ordered TiIn0.8Al0.2 (P4/mmm) | SevenNet-l3i5 (machine-learned potential) | formation energy from the elements -0.25 eV/atom